{"compound": "Si-I", "system": "Au–F defect pair (Au(Si)–F(i)), net spin moment: 1 μB for charge +1, 2 μB for charge 0", "method": "HSE06", "remark": "it has rearranged away from the named sites; the spin is unsure", "mass-weighted structural difference ΔQ = (Σ mi ΔR_i²)^½ between charge states +1 and 0 [amu^½ Å]": 2.23, "largest shift in atomic position between the relaxed +1 and 0 charge states [angstrom]": 0.13}
{"compound": "beta-Si3N4", "space_group": "P63/m", "system": "vacancy of N next to a vacancy of Si, on the N site with 3 Si neighbours at a mean 1.73 Å, net spin 0 μB at charge -1 and 1 μB at charge -2, in a metastable form at charge -1", "method": "DD-r2SCAN", "remark": "a lower electronic state was found; one charge is never the lowest (negative U)", "mass-weighted structural difference ΔQ = (Σ mi ΔR_i²)^½ between charge states -1 and -2 [amu^½ Å]": 0.78, "largest shift in atomic position between the relaxed -1 and -2 charge states [angstrom]": 0.10}
{"compound": "monoclinic HfO2", "space_group": "P2_1/c", "system": "Li replacing Hf (Li(Hf)), M_tot = 0 μ_B at q = -1, M_tot = 1 μ_B at q = -2, metastable state at q = -2", "method": "r²SCAN", "remark": "one charge is never the lowest (negative U)", "mass-weighted structural difference ΔQ = (Σ mi ΔR_i²)^½ between charge states -1 and -2 [amu^½ Å]": 6.80, "largest shift in atomic position between the relaxed -1 and -2 charge states [angstrom]": 0.91}
{"compound": "4H-SiC", "system": "Au in an interstitial position (Au(i)), M_tot = 1 μ_B at q = +2, M_tot = 0 μ_B at q = +1, metastable state at q = +1", "method": "HISS", "mass-weighted structural difference ΔQ = (Σ mi ΔR_i²)^½ between charge states +2 and +1 [amu^½ Å]": 1.37, "largest shift in atomic position between the relaxed +2 and +1 charge states [angstrom]": 0.09}
{"compound": "wurtzite GaN", "space_group": "P63mc", "system": "Si on N's site, net spin 0 μB at charge +5 and 1 μB at charge +4", "method": "HISS", "remark": "it has rearranged away from the named sites; one charge is never the lowest (negative U); the same atoms are lower as another defect; an unsure charge correction", "mass-weighted structural difference ΔQ = (Σ mi ΔR_i²)^½ between charge states +5 and +4 [amu^½ Å]": 5.88, "largest shift in atomic position between the relaxed +5 and +4 charge states [angstrom]": 0.55}
{"compound": "InGaZnO4", "space_group": "P2/m", "system": "Se replacing O (Se(O)), cation-ordered model, O sublattice site surrounded by 1 Ga + 3 In at 2.15 Å on average, spin moment 1 μB at charge +1 and 0 μB at charge 0, higher-energy local minimum at charge +1", "method": "DD-r2SCAN", "remark": "one charge is never the lowest (negative U)", "mass-weighted structural difference ΔQ = (Σ mi ΔR_i²)^½ between charge states +1 and 0 [amu^½ Å]": 2.95, "largest shift in atomic position between the relaxed +1 and 0 charge states [angstrom]": 0.23}
{"compound": "missing O atom near the interface of amorphous HfO2 with amorphous In2O3", "system": "z = 6.5 Å into a-In2O3 (z = 0 at interface 2), bonding neighbors: 4 In", "method": "HSE06", "remark": "one site in one model; one charge is only metastable; the glass itself may hold the carrier; not converged with the cell's size; a lower structure may be missing; this method missed its lab check; includes rebonding", "mass-weighted atomic displacement on charge capture or emission, ΔQ (+2/0) [amu^½ Å]": 28.8}
{"compound": "α-quartz SiO2", "system": "Au in an interstitial position (Au(i)), net spin moment: 0 μB for charge +1, 1 μB for charge 0", "method": "HSE06", "remark": "one charge is never the lowest (negative U)", "mass-weighted structural difference ΔQ = (Σ mi ΔR_i²)^½ between charge states +1 and 0 [amu^½ Å]": 7.57, "largest shift in atomic position between the relaxed +1 and 0 charge states [angstrom]": 0.46}
{"compound": "zinc-blende Si0.5Ge0.5", "system": "Sb–H defect pair (Sb(Si)–H(i)), chemically ordered alloy, total spin moment of 0 μ_B in the +2 charge state and 1 μ_B in the +1 charge state, with the +1 state in a metastable geometry", "method": "DD-r2SCAN", "remark": "one charge is never the lowest (negative U); the pair isn't bound at some charges", "mass-weighted structural difference ΔQ = (Σ mi ΔR_i²)^½ between charge states +2 and +1 [amu^½ Å]": 1.17, "largest shift in atomic position between the relaxed +2 and +1 charge states [angstrom]": 0.09}
{"compound": "interstitial O near the interface of HfO2/SiO2 on Si(110)", "system": "0.7 Å into the amorphous SiO2 from interface 3, the second interface of SiO2 with HfO2, bonded to 1 Hf + 1 O at charge 0, bonded to 3 Hf at charge -2", "method": "HSE06", "remark": "one site in one model; one charge is only metastable; a lower state of another sort isn't counted; the defect moves or rebonds away from this site; its depth differs with its charge; this method missed its lab check; includes rebonding", "mass-weighted atomic displacement on charge capture or emission, ΔQ (0/-2) [amu^½ Å]": 16.6}
{"compound": "bixbyite In2O3", "space_group": "Ia-3", "system": "Cr on In's site, on the In site with 6 O neighbours at a mean 2.19 Å, net spin 1 μB at charge +2 and 2 μB at charge +1", "method": "HSE06", "mass-weighted structural difference ΔQ = (Σ mi ΔR_i²)^½ between charge states +2 and +1 [amu^½ Å]": 2.76, "largest shift in atomic position between the relaxed +2 and +1 charge states [angstrom]": 0.24}
{"compound": "monoclinic Ga2O3", "system": "Cr replacing Ga (Cr(Ga)), Ga site with 4 O ligands, mean bond length 1.84 Å, net spin moment 1 μB when the charge is +2 and 2 μB when it is +1, metastable geometry at charge +1", "method": "r²SCAN", "mass-weighted structural difference ΔQ = (Σ mi ΔR_i²)^½ between charge states +2 and +1 [amu^½ Å]": 1.73, "largest shift in atomic position between the relaxed +2 and +1 charge states [angstrom]": 0.10}
{"compound": "alpha-Al2O3", "space_group": "R-3c", "system": "Rh in an interstitial position (Rh(i)), M_tot = 0 μ_B at q = +3, M_tot = 1 μ_B at q = +2, metastable state at q = +2", "method": "HISS", "mass-weighted structural difference ΔQ = (Σ mi ΔR_i²)^½ between charge states +3 and +2 [amu^½ Å]": 1.50, "largest shift in atomic position between the relaxed +3 and +2 charge states [angstrom]": 0.19}
{"compound": "α-Ge", "system": "substitutional Au (Au(Ge)), net spin moment: 1 μB for charge 0, 0 μB for charge -1", "method": "r²SCAN", "remark": "the spin is unsure; depends on the cell's size", "mass-weighted structural difference ΔQ = (Σ mi ΔR_i²)^½ between charge states 0 and -1 [amu^½ Å]": 1.77, "largest shift in atomic position between the relaxed 0 and -1 charge states [angstrom]": 0.06}
{"compound": "interstitial H near the monoclinic ZrO2(001)/amorphous SiO2 interface", "system": "within monoclinic ZrO2 at a distance of 4.7 Å from interface 1, attached to 1 O and 3 Zr in charge states +1 and -1, respectively", "method": "HSE06", "remark": "one site in one model; this method missed its lab check; includes rebonding", "mass-weighted atomic displacement on charge capture or emission, ΔQ (+1/-1) [amu^½ Å]": 5.3}